DFT results

CdZn2S3 (No. 160) by HSE06 => calculated band gap 2.75 eV
BaCd2PtSi (No. 107) by r²SCAN-L => calculated band gap 0.00 eV
In4NP2As (No. 160), pressure: 4 GPa by HSE06 => calculated band gap 0.00 eV
PtAg3 (Pm-3m) by HSE06 => calculated band gap 0.00 eV
K2PtS2 (No. 36) by DD-r²SCANH => calculated band gap 2.97 eV
Bi2OTe2 (No. 36) by HSE06 => calculated band gap 1.18 eV
Al2STe2 (No. 44) by WC => calculated band gap 2.09 eV
Mg2SiO4 (No. 227), uniaxial [111] strain of +1.5% by PBEsol => calculated band gap 4.78 eV; vs measured: unstrained Mg2SiO4 (forsterite, Pnma): band gap = 8.7 eV (300 K, normal-incidence specular reflectance)